First-principles data

formula & space group & system & method & remark & result \\
\hline
orthorhombic Ta$_{4}$Pd$_{5}$Au & #65 & - & rev-vdW-DF2 & - & mean density of states in a window of roughly ±0.2 eV centred on E$_{F}$ 0.621 states/eV per atom \\
rhombohedral PbGe$_{2}$Si$_{7}$ & #160 & - & GFN1-xTB (tight binding) & - & mean density of states in a window of roughly ±0.2 eV centred on E$_{F}$ 0.204 states/eV per atom \\
tetragonal V$_{3}$Nb & #123 & lattice fixed to that of V$_{3}$W & HSE06 & - & mean density of states in a window of roughly ±0.2 eV centred on E$_{F}$ 1.306 states/eV per atom; mean Fermi velocity ⟨v$_{F}$⟩ 4.565 10⁵ m/s \\
hexagonal SrPt$_{3}$Cu$_{2}$ & #191 & - & HSE06 & doubtful & mean density of states in a window of roughly ±0.2 eV centred on E$_{F}$ 0.235 states/eV per atom \\
monoclinic NbZr$_{2}$S$_{3}$Te$_{3}$ & #8 & - & r2SCAN+D3(BJ) & - & mean density of states in a window of roughly ±0.2 eV centred on E$_{F}$ 0.463 states/eV per atom \\
tetragonal Zr$_{2}$CuAs$_{4}$ & #115 & under biaxial strain of -1.5% in the (001) plane & HSE06 & - & mean density of states in a window of roughly ±0.2 eV centred on E$_{F}$ 0.160 states/eV per atom; strain energy E$_{s}$ 5.434 meV/atom; average of the two in-plane principal stresses (tension taken as positive) -3.359 GPa \\
tetragonal YBaCuFeO$_{5}$ & #99 & +1% [001] uniaxial strain & r2SCAN & not the ground state & mean density of states in a window of roughly ±0.2 eV centred on E$_{F}$ 0.109 states/eV per atom; spin polarisation in the vicinity of the Fermi level 33.26 %; maximum spin magnetic moment on a single atom 3.789 μB; strain energy E$_{s}$ 0.326 meV/atom; σ (uniaxial, tension positive) 0.789 GPa \\
hexagonal InAg & #194 & - & PBEsol & - & mean density of states in a window of roughly ±0.2 eV centred on E$_{F}$ 0.423 states/eV per atom; mean Fermi velocity ⟨v$_{F}$⟩ 10.71 10⁵ m/s \\
cubic Sr$_{3}$InO & #221 & - & LDA & - & mean density of states in a window of roughly ±0.2 eV centred on E$_{F}$ 0.997 states/eV per atom; polycrystalline shear modulus in the Voigt-Reuss-Hill approximation 22.00 GPa; Hill Young's modulus E$_{H}$ 57.26 GPa; elastic stiffness constant C$_{11}$ 62.98 GPa; elastic stiffness constant C$_{12}$ 40.61 GPa; elastic stiffness constant C$_{44}$ 34.51 GPa \\
monoclinic Si$_{2}$GeC & #8 & - & r2SCAN & - & mean density of states in a window of roughly ±0.2 eV centred on E$_{F}$ 0.272 states/eV per atom; mean Fermi velocity ⟨v$_{F}$⟩ 9.076 10⁵ m/s; direction-averaged Drude plasma frequency 7.104 eV \\
trigonal MgRh$_{3}$In$_{2}$ & #164 & - & r2SCAN & - & mean density of states in a window of roughly ±0.2 eV centred on E$_{F}$ 0.244 states/eV per atom; direction-averaged Drude plasma frequency 4.315 eV; basal-plane Drude plasma energy ħω_p 4.746 eV; c-axis Drude plasma frequency 3.287 eV; direction-averaged ρλ 21.06 10⁻¹⁶ Ω m²; ab-plane ρ × λ 18.34 10⁻¹⁶ Ω m² \\
TaNiAl2 & P4/mmm & - & HSE06 & - & mean density of states in a window of roughly ±0.2 eV centred on E$_{F}$ 0.321 states/eV per atom; mean Fermi velocity ⟨v$_{F}$⟩ 5.595 10⁵ m/s; polycrystalline shear modulus in the Voigt-Reuss-Hill approximation 90.91 GPa; Hill Young's modulus E$_{H}$ 231.5 GPa; elastic stiffness constant C$_{11}$ 316.1 GPa; elastic stiffness constant C$_{12}$ 83.42 GPa \\
rhombohedral In$_{3}$Se & #166 & - & HSE06 & - & mean density of states in a window of roughly ±0.2 eV centred on E$_{F}$ 0.314 states/eV per atom; mean Fermi velocity ⟨v$_{F}$⟩ 9.693 10⁵ m/s \\
tetragonal ordered Ge$_{0.625}$Sn$_{0.375}$ & #115 & - & HLE17 & - & mean density of states in a window of roughly ±0.2 eV centred on E$_{F}$ 0.070 states/eV per atom \\
tetragonal Cu$_{2}$Co$_{2}$PtNi & #123 & under biaxial strain of +1% in the (001) plane & LDA & - & mean density of states in a window of roughly ±0.2 eV centred on E$_{F}$ 1.228 states/eV per atom; spin polarisation in the vicinity of the Fermi level -68.37 %; maximum spin magnetic moment on a single atom 1.666 μB \\
CdCu2Zn2Se5 & R3m & - & HSE06 & - & mean density of states in a window of roughly ±0.2 eV centred on E$_{F}$ 0.403 states/eV per atom \\
hexagonal Ru$_{3}$Ni$_{3}$Ge$_{2}$Si & #189 & - & SG4 & - & mean density of states in a window of roughly ±0.2 eV centred on E$_{F}$ 0.913 states/eV per atom \\
rhombohedral Sc$_{2}$SiTe & #160 & lattice fixed to that of Sc$_{2}$GeTe & revTPSS & - & mean density of states in a window of roughly ±0.2 eV centred on E$_{F}$ 0.319 states/eV per atom; mean Fermi velocity ⟨v$_{F}$⟩ 4.068 10⁵ m/s \\
B2 FeSi & - & P = 9 GPa & LDA & - & mean density of states in a window of roughly ±0.2 eV centred on E$_{F}$ 0.358 states/eV per atom; mean Fermi velocity ⟨v$_{F}$⟩ 2.165 10⁵ m/s \\
Sr2CuO4 & I4/mmm & at 16 GPa & r2SCAN & - & mean density of states in a window of roughly ±0.2 eV centred on E$_{F}$ 0.169 states/eV per atom \\
Nb4CN & Cmmm & on the lattice of Hf4CN & PBEsol & - & mean density of states in a window of roughly ±0.2 eV centred on E$_{F}$ 0.751 states/eV per atom \\
Sc2GeSb & R-3m & on the lattice of Sc2SnSb & OFR2 & - & mean density of states in a window of roughly ±0.2 eV centred on E$_{F}$ 0.563 states/eV per atom; mean Fermi velocity ⟨v$_{F}$⟩ 4.934 10⁵ m/s \\
tetragonal Y$_{4}$CS$_{3}$ & #139 & - & HSE06 & - & mean density of states in a window of roughly ±0.2 eV centred on E$_{F}$ 0.249 states/eV per atom \\
D022 TaPd$_{3}$ & #139 & +3.6% [100] uniaxial strain & r2SCAN+SOC & - & mean density of states in a window of roughly ±0.2 eV centred on E$_{F}$ 0.353 states/eV per atom; mean Fermi velocity ⟨v$_{F}$⟩ 5.358 10⁵ m/s; strain energy E$_{s}$ 9.461 meV/atom; σ (uniaxial, tension positive) 5.615 GPa \\